First-principles data

| compound | space group | system | theory | remark | result |
|---|---|---|---|---|---|
| ordered KNaS0.5Se0.5 | P4mm, tetragonal | point defect H_i⁰, 24-atom cell, from the pure elements | LDA | doubtful: it includes the strain energy of another functional's geometry | energy of formation 1.50 eV |
| In4Ga2N3As3 | P3m1 | - | r2SCAN | - | lattice parameter a 3.791 Å; c 19.16 Å |
| Sn2GeSiO8 | P2/m | - | GW (G₀W₀@r2SCAN) | - | calculated band-gap energy 3.90 eV |
| ordered CdS0.1Se0.5Te0.4 | P1, triclinic | point defect As_Te (site 1 of 4), 1 in 8 | SevenNet-0 (machine-learned potential) | - | substitution energy E_sub 0.99 eV |
| low-pressure magnesium boronitride | - | point defect Sr_Mg (3-fold site), 1 in 24 | HSE06 | - | calculated largest eigenvalue gap in the neighborhood of the Fermi level 1.345 eV; calculated gap between the highest occupied and lowest unoccupied levels 1.345 eV |
| MoPd4(10-11) surface | R-3m, rhombohedral | 7.1 Å film | PBEsol | - | work function φ 4.92 eV |
| TiV2Si6(0 0 1) surface | C222, orthorhombic | 19.1 Å film | r2SCAN | - | surface energy γ 2.33 J/m^2 |
| LiO2Cl | P42/ncm, tetragonal | 2D form, 2 layers | r2SCAN | - | CBM depth below vacuum 1.76 eV |
| Mg3CdZn2S6 | R3m, rhombohedral | point defect O_S (site 5 of 6), 1 in 18 | HSE06 | doubtful: it includes the strain energy of another functional's geometry | substitution energy E_sub -0.81 eV |
| CsLiI2 | P4/nmm | (100) surface, 11.0 Å film | r2SCAN | - | CBM depth below vacuum 1.45 eV |
| Rh4Ni(1 0 1) surface | I4/mmm, tetragonal | 7.9 Å film | r2SCAN | - | mean nearest-neighbor separation 2.524 Å; film thickness t from the outermost nuclear positions 7.118 Å; separation of the closest pair of atoms 2.463 Å |
| Ca3Pt4Si2 | C2/m, monoclinic | point defect V_Pt⁰ (9-fold site), 27-atom cell | SCAN+rVV10 | - | density of states within about 0.4 eV of the Fermi energy 0.450 states/eV per atom |